| Formula | Symmetry | Theory | Result |
|---|---|---|---|
| La2ZnO2 | I4/mmm | r2SCAN meta-GGA | r2SCAN Fermi-surface spread of the superconducting gap Δk, including any spin-orbit correction 62 %; clean-limit London penetration depth (r2SCAN, with any spin-orbit correction) 75 nm; clean-limit coherence length (r2SCAN, with any SOC correction) 94 nm; λ⟨ω²⟩ (r2SCAN, with any SOC correction) 321 meV²; logarithmic average phonon frequency ω_log in r2SCAN, including any spin-orbit correction 12.3 meV |
| trigonal gallium(I) sulfide | P-3m1, No. 164 | r2SCAN meta-GGA | r2SCAN Fermi-surface spread of the superconducting gap Δk, including any spin-orbit correction 28 %; clean-limit London penetration depth (r2SCAN, with any spin-orbit correction) 42 nm; clean-limit coherence length (r2SCAN, with any SOC correction) 108 nm; λ⟨ω²⟩ (r2SCAN, with any SOC correction) 225 meV²; logarithmic average phonon frequency ω_log in r2SCAN, including any spin-orbit correction 13.9 meV; pair-breaking current density in the absence of defects 53.8 MA/cm² |
| orthorhombic Co1 Nd1 Si2 | Cmcm, No. 63 | r2SCAN meta-GGA | r2SCAN Fermi-surface spread of the superconducting gap Δk, including any spin-orbit correction 54 %; clean-limit London penetration depth (r2SCAN, with any spin-orbit correction) 57 nm; clean-limit coherence length (r2SCAN, with any SOC correction) 189 nm; λ⟨ω²⟩ (r2SCAN, with any SOC correction) 271 meV²; logarithmic average phonon frequency ω_log in r2SCAN, including any spin-orbit correction 15.5 meV |
| In2S | R-3m | r2SCAN meta-GGA | r2SCAN Fermi-surface spread of the superconducting gap Δk, including any spin-orbit correction 40 %; clean-limit London penetration depth (r2SCAN, with any spin-orbit correction) 73 nm; clean-limit coherence length (r2SCAN, with any SOC correction) 84 nm; λ⟨ω²⟩ (r2SCAN, with any SOC correction) 135 meV²; logarithmically averaged phonon energy ħω_log 8.7 meV |
| cubic Mg1 Ni6 Pr12 | Im-3, No. 204 | r2SCAN meta-GGA | r2SCAN Fermi-surface spread of the superconducting gap Δk, including any spin-orbit correction 26 %; clean-limit London penetration depth (r2SCAN, with any spin-orbit correction) 116 nm; clean-limit coherence length (r2SCAN, with any SOC correction) 137 nm; λ⟨ω²⟩ (r2SCAN, with any SOC correction) 63 meV²; logarithmically averaged phonon energy ħω_log 8.2 meV |
| Sc5Co2 | C2/c | r2SCAN meta-GGA | r2SCAN Fermi-surface spread of the superconducting gap Δk, including any spin-orbit correction 23 %; clean-limit London penetration depth (r2SCAN, with any spin-orbit correction) 170 nm; clean-limit coherence length (r2SCAN, with any SOC correction) 20 nm; λ⟨ω²⟩ (r2SCAN, with any SOC correction) 218 meV²; logarithmically averaged phonon energy ħω_log 13.5 meV |
| tetragonal N4 Y1 Zr4 | I4/m, No. 87 | r2SCAN meta-GGA | r2SCAN Fermi-surface spread of the superconducting gap Δk, including any spin-orbit correction 96 %; clean-limit London penetration depth (r2SCAN, with any spin-orbit correction) 60 nm; clean-limit coherence length (r2SCAN, with any SOC correction) 119 nm; λ⟨ω²⟩ (r2SCAN, with any SOC correction) 929 meV²; logarithmic average phonon frequency ω_log in r2SCAN, including any spin-orbit correction 32.8 meV |